DFT results

| Crystal | Space group | Theory | Result |
|---|---|---|---|
| intermetallic Ba4MgZn | P4/mmm, tetragonal | r2SCAN | lightness (L*) 75; CIELAB red-green coordinate a* 4; CIELAB b* 6; CIELAB chroma 7 |
| yttrium fluorocarbonate | P-62m, hexagonal | r2SCAN | enthalpy of formation -2.87 eV/atom |
| CuZnAuO4 (copper zinc gold oxide) | Imma, orthorhombic | r2SCAN | energy separation between the two highest valence bands 0.09 eV |
| TlCdSbCl6 | P312 | r2SCAN+rVV10 | E_hull 56 meV per atom; cohesive energy Ec 2.79 eV/atom; calculated density 3.94 g/cm3; ΔEf with SOC -1.173 eV/atom |
| intermetallic Rh7Pt2 | P-31m, trigonal | r2SCAN | electronic DOS at the Fermi energy 1.50 per eV per atom |
| C14H15O22S4Sc3 | P-1, triclinic | r2SCAN+rVV10 | modulus of rigidity (G) 18.2 GPa; modulus of elasticity in tension 45.5 GPa; Poisson's ratio σ 0.25; calculated density 2.18 g/cm3; bulk modulus −V(∂P/∂V) 29.1 GPa; A^U 2.2 |
| B1 Cl1 Mg2 N2 | Pbca, orthorhombic | r2SCAN | energy separation between the two highest valence bands 0.00 eV |
| intermetallic RhPd4Zn5 | P4/mmm, tetragonal | r2SCAN | enthalpy of formation -0.58 eV/atom |
| Am2 Ce1 Po3 | Immm, orthorhombic | r2SCAN+rVV10 | Ce 5d contribution to N(EF) in states per eV per Ce atom 0.58; Ce 4f contribution to N(EF) in states per eV per Ce atom 2.11; Am 6d contribution to N(EF) in states per eV per Am atom 0.32; Am 5f contribution to N(EF) in states per eV per Am atom 0.099; Po 6p contribution to N(EF) in states per eV per Po atom 0.036 |
| intermetallic Au4Ga3Sn | Pmm2, orthorhombic | r2SCAN | mean Au Bader volume 22.3 Å3; mean Ga Bader volume 14.7 Å3; mean Sn Bader volume 18.8 Å3 |
| intermetallic CaAu4Zn | Cmcm, orthorhombic | r2SCAN | enthalpy of formation -0.44 eV/atom |
| intermetallic NiPd4Al5 | P4/mmm, tetragonal | r2SCAN | R at λ = 450 nm 33 %; R at λ = 550 nm 33 %; R at λ = 633 nm 69 %; R at λ = 650 nm 73 % |